Computed values

YHf2NbO8 (yttrium hafnium niobium oxide) (space group No. 82) was studied in HSE, where its calculated energy gap equals 5.04 eV. Within r²SCAN, Zn2SnSiP4 (space group No. 82) is found to have an electron effective mass of 0.40 m₀. MgCdSe2 (magnesium cadmium selenide) (space group No. 160) was studied in DD-RSH-CAM, where its calculated energy gap equals 2.73 eV. ScSbTi4O11 (space group No. 8) was studied in r2SCAN+D3(BJ)-ATM, where its atomic volume equals 11.9 Å³/atom. SnPtSe4 (tin platinum selenide) (space group No. 74) was studied in r²SCAN, where its heat of formation equals -0.45 eV per atom. Within HSE, Cd3Ga2 intermetallic (space group No. 164) is found to have a lowest zone-center optical phonon frequency (negative if imaginary) of 51.15 cm⁻¹. BeCd2Te3 (space group P3m1) was studied in DFT-LDA, where its calculated energy gap equals 1.09 eV. Within WC, Zr4NiGe (zirconium nickel germanide) (space group No. 97) (remark: doubtful: it includes the strain energy of another functional's geometry) is found to have a heat of formation of -0.53 eV per atom. MgCd3Hg2S6 (magnesium cadmium mercury sulfide) (space group No. 156) (-0.8% uniaxial strain along [11-20]) was studied in SevenNet-l3i5+D3(BJ) (machine-learned potential), where its lowest zone-center optical phonon frequency (negative if imaginary) equals 18.02 cm⁻¹. Rb4NaH5 (rubidium sodium hydride) (space group No. 166) was studied in PET-MAD-S 1.6+D3(BJ) (machine-learned potential), where its bulk modulus B equals 14 GPa. Within GGA-PBEsol, Ru2Co2Ni (space group P2/m) (-3% biaxial strain in the (001) plane) is found to have an atomic volume of 11.3 Å³/atom. LiBiS2 (lithium bismuth sulfide) (space group No. 166) was studied in GGA-PBEsol, where its lowest zone-center optical phonon frequency (negative if imaginary) equals 94.24 cm⁻¹. Y2S2Se (space group Immm) was studied in PET-OMAD-S (machine-learned potential), where its G_H equals 25.87 GPa, its polycrystalline Young's modulus (Hill) equals 66.78 GPa, its Poisson's ratio ν_H in the Hill approximation equals 0.291, its longitudinal sound velocity v_l (polycrystalline) equals 4.683 km s⁻¹, its speed of sound (shear waves, polycrystal) equals 2.543 km s⁻¹ and its elastic-constant Debye temperature T_D equals 282.8 K. Nb6Cu3Ag intermetallic (space group No. 38) (-1.5% biaxial strain in the (010) plane) was studied in GGA-PBEsol, where its atomic volume equals 15.5 Å³/atom. cubic tin monotelluride (-2.25% uniaxial strain along [001], other dimensions held) was studied in HISS, where its calculated minimum direct band gap equals 0.232 eV. In experiments on unstrained SnTe (NaCl type, Fm-3m), the band gap is 0.3 eV. Within EAM (force field), WPt2Cu (space group Pmmm) is found to have a G_H of 51.92 GPa, a polycrystalline Young's modulus (Hill) of 143.6 GPa, a Poisson's ratio ν_H in the Hill approximation of 0.383, a longitudinal sound velocity v_l (polycrystalline) of 3.907 km s⁻¹, a speed of sound (shear waves, polycrystal) of 1.702 km s⁻¹ and an elastic-constant Debye temperature T_D of 233.2 K. Cs3AgTe (space group P63/m) (-1.5% uniaxial strain along [0001]) was studied in GGA-PBEsol, where its calculated energy gap equals 0.00 eV. Within r²SCAN, molybdenum monoarsenide (MoAs) (space group No. 187) is found to have a density of states within about 0.2 eV of the Fermi energy of 0.429 states/eV per atom, a mean Fermi speed of 5.654 10⁵ m/s, a ħω_p (directional average) of 4.968 eV, a free-carrier plasma energy in the ab plane of 4.692 eV, an ω_p ∥ c of 5.479 eV and a product of resistivity and electron mean free path, averaged over directions of 12.83 10⁻¹⁶ Ω m². In3Al4P3As4 (space group No. 160) was studied in r²SCAN, where its hole effective mass m_h* harmonically averaged over directions equals 0.264 m₀. Within DD-r2SCANH, Ca2CdTe3 (calcium cadmium telluride) (space group No. 164) is found to have a calculated energy gap of 2.18 eV. Within GGA-PBEsol, Ga4Al4P3As5 (space group No. 8) (on the lattice of In4Al4P3As5) is found to have a lowest zone-center optical phonon frequency (negative if imaginary) of 59.70 cm⁻¹. Within r2SCAN+D3(BJ), Na2Hf2O5 (sodium hafnium oxide) (space group No. 12) (+0.75% uniaxial strain along [100]) is found to have an average high-frequency dielectric constant of 2.890 and an isotropically averaged refractive index n(λ → ∞) of 1.700. LaHfNbO6 (space group P-31c) (-1% biaxial strain in the (0001) plane) was studied in GGA-PBEsol (remark: without LO-TO splitting), where its maximum zone-center phonon frequency (no LO-TO splitting) equals 715 cm⁻¹. Ba2STe (space group P4/mmm) was studied in WC (remark: doubtful: it includes the strain energy of another functional's geometry), where its structural energy difference relative to the R-3m form equals 61.49 meV/atom.